rhombohedral BiGe2ScSe5 (space group No. 160) by HSE03 → calculated direct band gap 0.480 eV
TaSe2 (space group R-3m) by HSEsol → electronic DOS in a window of about ±0.2 eV centered on the Fermi energy 0.431 states/eV per atom, Fermi velocity averaged over the Fermi surface 6.197 10⁵ m/s
IrNiCu3Al5 (space group P4mm) by HSE06 → volume 12.9 A^3/atom
Ga4Al3InAs6Sb2 (space group Cm), +1.2% uniaxial strain along [100] by PET-MAD-S 1.6 (machine-learned potential) → volume 25.2 A^3/atom
monoclinic MoSi4W2Zr (space group No. 12) by PBEsol+DMFT → calculated VBM–CBM gap 0.00 eV
Ca2Pb4Se3S3 (space group P2/m) by SevenNet-l3i5 (machine-learned potential) (remark: without LO-TO splitting) → highest-frequency Γ mode without LO–TO splitting 222 cm⁻¹
Lu2Cu2SrPbS6 (space group Amm2), +1.5% uniaxial strain along [100], other dimensions held by HSE06 → mean nearest-neighbour distance 2.509 Å, shortest center-to-vertex distance in the Sr coordination polyhedron 2.981 Å, distance from Sr to its farthest first-shell neighbor 3.092 Å
orthorhombic PSeSiTeY4 (space group No. 74), ordered, space group C2/m, 50% unlike pairs by PBEsol → volume 24.4 A^3/atom
tetragonal Cd2CuScTe4 (space group No. 121) by PET-MAD-S 1.6 (machine-learned potential) → E_form -0.68 eV/atom
cubic BaHfO6SrV (space group No. 216), FM state by WC → electronic DOS in a window of about ±0.4 eV centered on the Fermi energy 0.309 states/eV per atom, spin polarisation in the vicinity of the Fermi level 85.36 %, largest atomic spin magnetic moment 0.891 Bohr magnetons
rhombohedral AlAsCdTe (space group No. 160) by MVS → harmonic mean of the directional hole effective masses 0.345 m0
Ba2SnTe3 (space group C2/c), at 3 GPa by r2SCAN → volume 37.8 A^3/atom
Sr2ScNbO6 (space group C2/m) by PBEsol → calculated direct band gap 3.066 eV
ScCuAlSn (space group Pmmm) by HSE06 → volume 18.0 A^3/atom
tetragonal Co2Ge2Pt (space group No. 127) by r2SCAN → crystal density 11.93 g/cm³, mean nearest-neighbour distance 2.450 Å, lattice constant a 6.816 Å, length of lattice vector c 2.745 Å, average nearest-neighbor distance at the 14-coordinate Pt site 2.828 Å
hexagonal Al2IrMg4Pt (space group No. 187) by PET-OMAD-S (machine-learned potential) → elastic modulus C44 45.23 GPa, Poisson's ratio (Voigt–Reuss–Hill average) 0.294, v_L (polycrystal) 4.895 km/s, transverse sound velocity v_t of the polycrystalline aggregate 2.643 km/s, Debye temperature from elastic constants 338.7 K